Calculated properties

- Pb2TeSe (space group R-3m, rhombohedral), (10-11) surface plane: DFT-r2SCAN surface energy 0.31 J/m²
- Sr5Ti5O13 (space group P-1, triclinic), (012) surface plane: DFT-r2SCAN surface energy 1.05 J/m²